Within PET-OMat-S (machine-learned potential), MgNiCuZn in F-43m (at 10 GPa) is found to have a lowest optical phonon at the zone centre (negative if imaginary) of 160.1 cm⁻¹.